Calculated properties

| Formula | Space group | System | Method | Remark | Result |
|---|---|---|---|---|---|
| post-reaction complex of the silylation InCl3 + SiH4 → In(SiH3)Cl2 + HCl in the gas phase | - | multiplicity = 1 | ωB97X-D3(BJ) | - | entropy with respect to the infinitely separated reactants (298 K, 1 bar) -97.2 J/(mol K); sum of Hirshfeld charges on the atoms of the first reactant -0.15 e |
| one added water molecule (whole or as two hydroxyls) in amorphous In-Ga oxide (In:Ga = 1:5) | - | at a site beside a void where it rests at charge 0 as two hydroxyls, with O bonded to Ga at 1.85 Å, Ga at 2.17 Å, and O bonded to Ga at 1.87 Å, Ga at 1.94 Å, Fermi level at the conduction band minimum, against water vapour | HISS | a learned potential made the glass; not checked against measurements, and a related check on crystals missed; without dispersion; one site in one model | defect formation energy, q = 0 -0.49 eV |
| a-Ga2O3 | - | O atom (bonded to 3 Ga; 3.83 Å from the defect) at interstitial H (charge -1; as H on metal; nearest metals Ga at 1.6 Å, Ga at 2.0 Å, Ga at 2.7 Å, Ga at 2.8 Å and Ga at 3.2 Å) | r2SCAN meta-GGA | such values missed their lab check; a learned potential made the glass; usually not the lowest form at this charge | ¹⁷O quadrupole coupling C_Q (eQV_zz/h) 5.60 MHz; η (EFG) 0.44 |
| bixbyite In2O3 | Ia-3 | Pt on In's site, S6-symmetric In site, charge +1, no free-carrier scattering, 1e20 defects/cm³ | r²SCAN + T-matrix and Boltzmann transport | this method missed its lab check on dopants that give free carriers; the defect's scattering is probably a little low | drop in κ_lat at room temperature 6.1 %; increase in thermal resistivity at room temperature 4.8 m K/kW |
| Cu(111) (clean surface) | - | bis(hexafluoroacetylacetonato)copper adsorbed, surface cell area 1.48 nm² | transition-state theory on rev-vdW-DF2//r²SCAN+rVV10 | this method missed its lab check on desorption; a lower, reacted state exists; the adsorbed molecule has a nearly broken bond | Arrhenius activation energy of molecular desorption at 250 °C 1.31 eV; log10 of the molecular desorption rate constant in s⁻¹ at 150 °C 0.9; log10 of the molecular desorption rate constant in s⁻¹ at 250 °C 3.9; log10 of the molecular desorption rate constant in s⁻¹ at 350 °C 5.9; log10 of the molecular desorption rate constant in s⁻¹ at 450 °C 7.4 |
| gaseous Hf(OSiH2OSiH2OH)Cp2Cl | - | - | ωB97X-D3(BJ) | - | dipole moment μ 5.31 D |
| amorphous InGaZnO4 | - | In atom (bonded to 6 O; 3.94 Å from the defect) at an O vacancy holding one H (charge +1; as H on metal; the missing O was bonded to 1 In and 3 Zn; nearest metals Zn at 1.9 Å, Zn at 2.0 Å, In at 2.0 Å, Zn at 2.8 Å and Zn at 3.3 Å) | r2SCAN meta-GGA | not checked against measurements; a learned potential made the glass; includes a lasting rearrangement of the glass; without the cell's charged background, about 0.2 eV higher per unit of positive charge; with the core hole its sign may differ | ΔE_B(In 1s, initial state) with respect to the pristine-film In average -0.29 eV; In 1s binding energy shift in the initial-state approximation, relative to the same atom without the defect -0.06 eV |
| amorphous SiBCN network in which 8% of the atoms are hydrogen (simulation cell Si28B24N54C8H10) | - | reaction B-N + HF → B-F + H-N of one molecule with one B-N bond, at one 1.44 Å bond picked for a low transition state, with the attacked B bonded to 3 N, and the leaving N to 1 H, 1 B and 1 Si at angles of 116° and 118° to the bond | PBE0-D3(BJ) on r²SCAN+rVV10 geometries | the glass is a bond-switching model; this glass's gap and easiest reactions may be those of defects | calculated gamma-point energy gap of the simulation cell before exposure to the molecule 3.82 eV; calculated zone-center band gap of the supercell with the intact molecule next to the reaction site 3.81 eV |